First-principles data

HSE06 on r²SCAN geometries predicts that an O atom (bonded to 2 Ga and 1 Zn; 2.87 Å from the defect) at an O vacancy holding one H (charge -1; as H on metal; the missing O was bonded to 1 In, 1 Ga and 2 Zn; nearest metals Ga at 2.0 Å, In at 2.1 Å, Zn at 2.3 Å, Zn at 2.4 Å and In at 3.6 Å) in amorphous InGaZnO4 (remark: such values missed their lab check; a learned potential made the glass; it may ionize in a larger cell; metals trap two of the electrons, and in HSE06 such forms are almost never as stable as charge +1; the sign means little, as η is near 1) has an oxygen-17 quadrupolar coupling C_Q of -3.99 MHz.